Within DFT (r2SCAN), Y3InS6 (Ia-3, #206) is found to have a formation energy from the elements of -1.96 eV per atom. Pt2Br3F5 (P21) was studied in rev-vdW-DF2, where its formation energy from the elements equals -0.94 eV per atom.